Task: estimate the r2SCAN+U+rVV10 result for monoclinic MnGa2Br6Cl2 in #12.
Answer: electron mass (at 3° from the normal to the bc plane) 0.52 m_e, electron mass (along b) 0.54 m_e and electron mass (at 3° from c) 0.76 m_e

Task: estimate the r2SCAN+rVV10 result for β-HBO2.
Answer: electron mass (at 11° from [101]) 0.48 m_e, electron mass (at 12° from [10−1]) 0.60 m_e and electron mass (along b) 0.66 m_e

Task: estimate the r2SCAN+rVV10 result for triclinic C9H9ClN2O2 in #2.
Answer: electron mass (at 8° from the normal to the ab plane) 1.5 m_e, electron mass (at 18° from [110]) 6.9 m_e and electron mass (at 13° from [1−10]) 12 m_e

Q: What does r2SCAN+rVV10 give for orthorhombic MgSb in #61?
A: The electron mass (along b) is 0.30 m_e, the electron mass (along a) is 0.31 m_e and the electron mass (along c) is 0.67 m_e.

Q: What does r2SCAN give for triclinic KAgS2O7 in #2?
A: The electron mass (at 3° from a) is 0.47 m_e, the electron mass (at 10° from b) is 0.63 m_e and the electron mass (normal to the ab plane) is 1.1 m_e.

Task: estimate the r2SCAN+rVV10 result for orthorhombic Ba2CaS3 in #71.
Answer: electron mass (along a) 0.37 m_e, electron mass (along c) 0.41 m_e and electron mass (along b) 0.67 m_e

Task: estimate the r2SCAN+rVV10 result for monoclinic K2SrCd2S4 in #12.
Answer: electron mass (along b) 0.27 m_e, electron mass (at 5° from a) 0.31 m_e and electron mass (at 5° from the normal to the ab plane) 0.38 m_e

Task: estimate the r2SCAN+rVV10 result for triclinic NaCu2NpCl8 in #2.
Answer: electron mass (at 15° from b) 4.6 m_e, electron mass (at 16° from the normal to the bc plane) 9.9 m_e and electron mass (normal to the ab plane) 48 m_e

Task: estimate the r2SCAN result for rhombohedral Cs2Pb(TeO3)2 in #166.
Answer: electron mass (in the ab plane) 0.72 m_e and electron mass (along c) 0.83 m_e

Q: What does r2SCAN+U give for FePdSbO6 in P-31c?
A: The electron mass (in the ab plane) is 2.9 m_e and the electron mass (along c) is 4.0 m_e.

Task: estimate the r2SCAN result for tetragonal CaPaNb2O8 in #82.
Answer: electron mass (in the ab plane) 5.7 m_e and electron mass (along c) 48 m_e

Q: What does r2SCAN give for double perovskite Sr2YNbO6?
A: The electron mass (along b) is 0.92 m_e, the electron mass (along a) is 1.1 m_e and the electron mass (normal to the ab plane) is 1.2 m_e.

Task: estimate the r2SCAN+U+rVV10 result for CsRbV2Cl8 in R-3.
Answer: electron mass (in the ab plane) 19 m_e and electron mass (along c) 16 m_e

Task: estimate the r2SCAN+U result for rhombohedral CuFe(PO4)2 in #146.
Answer: electron mass (in the ab plane) 7.1 m_e and electron mass (along c) 3.4 m_e

Task: estimate the r2SCAN result for rhombohedral NaBa3TaO6 in #167.
Answer: electron mass (in the ab plane) 1.5 m_e and electron mass (along c) 0.60 m_e

Q: What does r2SCAN+rVV10 give for triclinic AuAsSe4 in #2?
A: The electron mass (at 19° from c) is 0.47 m_e, the electron mass (at 26° from [1−11]) is 0.74 m_e and the electron mass (at 11° from [110]) is 1.0 m_e.

Task: estimate the r2SCAN+rVV10 result for OsBr2Cl6 in P21/c.
Answer: electron mass (along c) 3.2 m_e and electron mass (along b) 5.1 m_e

Task: estimate the r2SCAN+rVV10 result for triclinic C16H15FO4 in #2.
Answer: electron mass (along a) 3.6 m_e

Q: What does r2SCAN+rVV10 give for C5H3N2S2 in P21?
A: The electron mass (at 6° from a) is 0.51 m_e and the electron mass (at 6° from the normal to the ab plane) is 9.7 m_e.

Task: estimate the r2SCAN+rVV10 result for Ruddlesden-Popper Ba4Zr3S10 in #139.
Answer: electron mass (in the ab plane) 0.20 m_e

Task: estimate the r2SCAN+rVV10 result for monoclinic RbCuInCl6 in #5.
Answer: electron mass (at 5° from [101]) 8.4 m_e, electron mass (along b) 8.5 m_e and electron mass (along [10−1]) 24 m_e

Q: What does r2SCAN give for tetragonal CdBeSe2 in #122?
A: The electron mass (in the ab plane) is 0.19 m_e and the electron mass (along c) is 0.22 m_e.

Task: estimate the r2SCAN result for rhombohedral Ta2Ru3Sn2 in #160.
Answer: electron mass (in the ab plane) 0.38 m_e and electron mass (along c) 0.29 m_e

Task: estimate the r2SCAN result for orthorhombic LiBaLaS3 in #62.
Answer: electron mass (along b) 0.61 m_e, electron mass (along a) 0.85 m_e and electron mass (along c) 1.1 m_e